DFT results

formula, space group, theory, result
Be2 S2 Se3 Zn3, "R3m, no. 160", r2SCAN, lowest zone-center optical phonon frequency (negative if imaginary) 44.22 cm⁻¹
Fe3 Ge3 Hf2 Ru3 Ti1, "Imm2, no. 44", PBEsol, volume 14 Å³/atom